DFT results

At the r2SCAN+SOC level, CaSn2Bi2 in R-3m, rhombohedral shows a N(E) within ~0.2 eV of EF of 0.101 states/eV per atom.
According to optB88-vdW, HgBe2SeTe2 in C222 has a N(E) within ~0.2 eV of EF of 0.039 states/eV per atom.
According to r2SCAN, HfMnAu6 in C2/m, monoclinic (+2.4% uniaxial strain along [010]) has a N(E) within ~0.2 eV of EF of 0.352 states/eV per atom, a spin polarisation in the vicinity of the Fermi level of -8.66 %, a maximum local spin moment of 4.440 Bohr magnetons, an elastic strain energy of 1.849 meV atom⁻¹ and a σ (uniaxial, tension positive) of 1.464 GPa.
According to vdW-DF-C09, Nb3Pt2 in P63/mmc, hexagonal (on the lattice of Mo3Pt2) has a N(E) within ~0.2 eV of EF of 0.802 states/eV per atom.
According to LDA, Hf2NbSe3Te3 in P3m1, trigonal has a N(E) within ~0.2 eV of EF of 0.449 states/eV per atom.
At the optB86b-vdW level, ZrCo2 in Fd-3m, cubic shows a N(E) within ~0.2 eV of EF of 1.255 states/eV per atom.
At the r2SCAN+rVV10 level, Ge3S4Te2 in P3m1 (-0.5% biaxial strain in the (0001) plane) shows a N(E) within ~0.2 eV of EF of 0.444 states/eV per atom.
According to r2SCAN, ZrRu5Si4 in P4/mmm, tetragonal (+3.38% shear strain between [001] and [100]) has a N(E) within ~0.2 eV of EF of 0.361 states/eV per atom, an elastic strain energy of 1.376 meV atom⁻¹ and a tangential stress of 1.195 GPa.